Cd1 I6 Sn2 [C2/m, no. 12], sheet, 1-layer-thick film; DFT (LDA) (remark: doubtful: it includes the strain energy of another functional's geometry); formation energy -0.8 eV atom⁻¹
C1 N1 Ta2 [P$\bar{6}$m2, no. 187], (11$\bar{2}$0) surface plane, 7.4 Å thick; BEEF-vdW; electron work function 4.7 eV